Calculated properties

r2SCAN gives the hafnium tin oxide Hf₃SnO₇ (#29) a volume of 12.3 Å³ per atom.
r2SCAN+rVV10 predicts that LiCaYMg3N4 (Pc) has an energy of formation of -1.13 eV per atom.
r2SCAN gives the (130) facet of cesium magnesium telluride Cs₂MgTe₂ (#72) a surface energy of 0.16 J/m².
PBEsol gives the titanium niobium sulfide Ti₂Nb₃S₄ (#12) a net moment of 0.00 μB per atom.
r2SCAN+rVV10 gives the iridium nitride Ir₂N (#164) a volume of 12.2 Å³ per atom.
PBEsol predicts that the palladium zirconium telluride PdZrTe (#129) has a net moment of 0.00 μB per atom.
r2SCAN+rVV10 predicts that the (010) surface of CoBi3 (P21/c) has a work function of 3.98 eV.
r2SCAN+U predicts that the gallium titanium oxide GaTi₃O₈ (#2) has a bulk modulus of 174 GPa.
r2SCAN gives Mn8SnC4 (I4/m) a mean surface energy of the equilibrium shape of 1.55 J/m², a share of the equilibrium shape on its main form of face of 41 %, a flatness of the equilibrium shape of 1, an elongation of the equilibrium shape of 1.07, a sphericity of the equilibrium shape of 0.94 and a formation energy of a 5 nm particle of 0.104 eV per atom.
r2SCAN predicts that Zr2TiMoSi2 (P-4m2) has a density of 6.15 g/cm³, an energy above competing phases of -35 meV/atom, a cohesive energy of 6.01 eV/atom and a states at Fermi level of 0.39 per eV per atom.
r2SCAN+rVV10 gives Ba₃TaAs₃Se (#160) a net moment of 0.00 μB per atom.
the study of adsorption in HSE06 (starting from r2SCAN's structures) predicts that the intermetallic NiCuZn₂(110) surface (#225) has an adsorption energy of H by HSE06 of -0.43 eV, an adsorption energy of CH3 by HSE06 of 1.00 eV and an adsorption energy of H less that of CH3 by HSE06 of -1.43 eV.
r2SCAN gives intermetallic Co₈ZnAl₇ (#221) a net moment of 0.00 μB per atom.
r2SCAN gives the tungsten iron ruthenium carbide W₃FeRu₂C (#227) a net moment of 0.37 μB per atom.
r2SCAN predicts that the intermetallic Ru₅GaAl₇(001) surface (#107) has a surface energy of 1.39 J/m².
r2SCAN+rVV10 predicts that ZnBeSe2 (Pna21) has a volume of 19.6 Å³ per atom.
r2SCAN+rVV10 predicts that Hg4CdS5 (P3m1) has a net moment of 0.00 μB per atom.
r2SCAN predicts that intermetallic Co₅Be₄Al (#123) has a volume of 9.2 Å³ per atom.
r2SCAN predicts that intermetallic Sr₅In₃ (#140) has a bulk modulus of 24 GPa.
r2SCAN predicts that Mg2RhCu3 (P63/mmc) has a net moment of 0.00 μB per atom.
the study of adsorption in HSE06 (starting from r2SCAN's structures) gives the (0001) facet of copper germanide Cu₆Ge (#148) an adsorption energy of H by HSE06 of -0.47 eV, an adsorption energy of S by HSE06 of -1.04 eV and an adsorption energy of H less that of S by HSE06 of 0.58 eV.
r2SCAN predicts that the Li₃Ta₈Os₃Ir₅Sn₅Ge₃(011) surface (#25) (remark: may be polar) has a surface energy of 2.28 J/m².
HSE06 gives chalcopyrite In₀.₅Ga₀.₅Sb a theoretical least direct gap of 0.58 eV and a theoretical band gap with spin-orbit coupling of 0.33 eV. Measurements on In0.5Ga0.5Sb (alloy, F-43m) find a band gap of 0.34 eV.
r2SCAN predicts that Y₅Ni₂IF (#140) has an energy of formation of -0.95 eV per atom.
r2SCAN+rVV10 predicts that the intermetallic LuPd(001) surface (#63) has a surface energy of 1.63 J/m².
r2SCAN gives the tantalum silicide TaSi₂ (#63) an energy of formation of -0.25 eV per atom. When TaSi2 (P6222) is measured, the formation enthalpy is -27.9 kcal/mol (298 K).
r2SCAN predicts that the molybdenum gallium silicide Mo₄GaSi₇ (#6) has a volume of 14.3 Å³ per atom.
DD-r2SCANH with spin-orbit coupling predicts that TiGeO4 (Cmmm) has a theoretical band gap of 3.39 eV.
r2SCAN gives CsYRu₄Ge₂As₂ (#123) a volume of 21.3 Å³ per atom.
r2SCAN gives the scandium zirconium nitride Sc₃ZrN (#166) (remark: the magnetic order is undecided) a net moment of 0.09 μB per atom.
r2SCAN+rVV10 gives the (001) facet of sodium tungsten silicide NaW₃Si₆ (#123) a surface energy of 0.28 J/m².
r2SCAN+rVV10 gives the niobium molybdenum arsenide NbMo₄As₄ (#87) a volume of 17.1 Å³ per atom.